Calculated properties

We ran HSE06 on BaZrN2(100) surface (space group P4/nmm) (8.3 Å thick) and found that its average nearest-neighbor distance ⟨dNN⟩ is 2.168 Å, its height difference between the highest and lowest nuclei in the film is 6.193 Å and its min. internuclear distance is 1.950 Å.
When Sb at the Mg position (next to 3 Se and 1 Te) in Mg2Cd4Se3Te3 (space group Cm) (substitution level 1/6) is calculated with r2SCAN+D3(BJ) (remark: doubtful: it includes the strain energy of another functional's geometry), the ΔE_sub is 3.8 eV.
When MgRuCoGe(110) surface (space group F-43m) (14.6 Å thick) is calculated with r2SCAN, the surface energy per unit area is 1.7 J m⁻².
When Co2Cu5 (space group I4/mmm) is calculated with MEAM (force field), the volume is 12 Å3/atom.
We ran mTASK on Zn at the B position (site 1 of 3) in AlBN2 (space group Imm2) (12.5% Zn substitution) and found that its calculated highest occupied to lowest unoccupied eigenvalue gap is 0.000 eV.
We ran PBEsol+DMFT on W substituting for Sc in ScFe4Ga (space group F-43m) (1 in 4) and found that its largest paramagnetic-state d-shell local moment at long times is 1.463 μB and its instantaneous d-shell moment (maximum over sites) is 2.211 μB.
We ran HSE06 on MgScIrNi(110) surface (space group F-43m) (6.6 Å thick) and found that its E_vac − EF is 4.0 eV.
We ran HISS on a (10-10) slab of Hf3RhPd2Al3 (film thickness ~12 Å, plane indexed on the ordered lattice, Li replacing the outermost Pd atoms) and found that its calculated band gap is 0.0 eV.